ordered Hf₂In₀.₅Ga₀.₅ (space group C2/m) was studied in PBEsol, where its mean distance between the hafnium site and the 12 closest atoms equals 3.077 angstrom.